With B3LYP, we obtain for Ga₂BP₃ in #156 (-1.2% uniaxial strain along [0001]) a calculated direct band gap of 2.103 eV.
Calculations on VNb₂C₂ in #166 with MACE-MPA-0 (machine-learned potential) yield a mean atomic volume of 12.1 Å³ per atom.
With PBEsol, we obtain for CGeSi₄ in #8 a lowest optical phonon frequency at Γ (imaginary shown as negative) of 99.51 cm⁻¹.
With PBEsol, we obtain for ordered Sc₄ZrZn₀.₅Hg₀.₅ in #139 (-2% uniaxial strain along [110]) a lowest optical phonon frequency at Γ (imaginary shown as negative) of 60.11 cm⁻¹.